CaV3O(PO4)3 in P21; r2SCAN+U; enthalpy of formation: -2.7 eV atom⁻¹
BaSr2In6O12 in P-6; r2SCAN; enthalpy of formation: -2.2 eV atom⁻¹